{"compound": "Rb2MgCl2I2", "space_group": "I4/mmm, no. 139", "method": "HSE", "length of lattice vector a [Å]": 5.161, "c-axis length [Å]": 18.29, "volumetric mass density [g/cm³]": 3.546, "average nearest-neighbor distance [Å]": 2.941, "minimum distance between any two atoms [Å]": 2.580}
{"compound": "Ta3WRu2", "system": "(101) surface slab, about 9 Å thick ({310} on the underlying cubic axes)", "method": "HSE03", "electron work function [eV]": 4.27}